a-Ge40Sb11S49 was studied in DFT-HSE06 (remark: a learned potential made the glass), where its computed bandgap without tail states equals 2.008 eV. Within DFT-HSE06, amorphous As35Sb17Te48 (remark: a learned potential made the glass) is found to have a computed bandgap without tail states of 1.287 eV. Within DFT-HSE06, amorphous As27Ge9Te64 (remark: a learned potential made the glass) is found to have a computed bandgap without tail states of 1.335 eV. amorphous Si14Sb7Te79 was studied in r2SCAN+D3 (remark: a learned potential made the glass), where its computed bandgap without tail states equals 1.059 eV.